First-principles data

Crystal & Space group & System & Method & Surface energy per unit area [J m-2] \\
\hline
cadmium diarsenide(110) & I4$_1$22 & - & DFT (r2SCAN) & 0.60 \\
Y3Si & Pnma & (111) surface & DFT (r2SCAN) & 1.14 \\
SrCuBi(10-13) & P6$_3$/mmc & - & DFT (r2SCAN) & 0.73 \\
hafnium oxysulfide(111) & P2$_1$3 & - & r2SCAN+rVV10 & 1.12 \\
Sr$_2$MgTeO$_6$(31-1) & C2/m & - & DFT (r2SCAN) & 1.36 \\
Ta$_4$Fe$_3$(10-13) & P6/mmm & - & DFT (r2SCAN) & 2.89 \\
hexagonal iron germanide(10-13) & - & - & DFT (r2SCAN) & 1.36 \\
K$_2$Ag$_2$SnSe$_4$(010) & P2/c & - & r2SCAN+rVV10 & 0.41 \\
P2Cl4 & P-1 & (102) surface & r2SCAN+rVV10 & 0.12 \\
SrPd$_3$P$_2$(31-2) & C2/m & - & DFT (r2SCAN) & 0.94 \\
gamma titanium aluminide(001) & - & - & DFT (r2SCAN) & 2.31 \\
Sc$_3$Ni$_3$Ga(131) & Cmcm & NM calculation & DFT (r2SCAN) & 1.61 \\